Calculated properties

Calculations on ordered ZnSe$_{0.25}$S$_{0.75}$ in P-43m, No. 215 with PBEsol+D3(BJ) yield an electron effective mass m* of 0.15 mₑ.
With TASK, we obtain for cubic CaZrO$_3$ an electron effective mass m* of 0.55 mₑ.
Calculations on ordered Mg$_{0.4}$Zn$_{0.6}$O in Imm2, No. 44 (+1% biaxial strain in the (010) plane, other dimensions held) with MACE-MPA-0+D3(BJ) (machine-learned potential) yield a strain energy per atom of 2.267 meV/atom and a direction-averaged in-plane stress σ$_{ip}$ (positive for tension) of 2.939 GPa.
With GLLB-SC, we obtain for a two-dimensional structure of ordered PbS$_{0.5}$Se$_{0.5}$ a calculated band gap of 2.38 eV.
With GGA-PBE, we obtain for TaMo$_2$Si$_6$ in C222, No. 21 a volume per atom of 13.9 Å3/atom.
With GGA-PBE, we obtain for VZn$_2$Ge in P4/mmm, No. 123 (on the lattice of HfZn2Ge) an average DOS within approximately ±0.2 eV of the Fermi level of 0.938 states/eV per atom, a mean Fermi velocity ⟨v$_F$⟩ of 3.148 10⁵ m/s, a spin polarization ratio near the Fermi energy of 57.90 % and a maximum site-projected spin moment of 1.714 μ_B.
With r2SCAN+D3(BJ), we obtain for CdZn$_2$Te$_3$ in P3m1, No. 156 a volume per atom of 29.9 Å3/atom.
With GGA-PBE, we obtain for MnPBr in Pca2$_1$, No. 29 (spins ferromagnetic) a net magnetic moment μ of 0.34 μB/atom.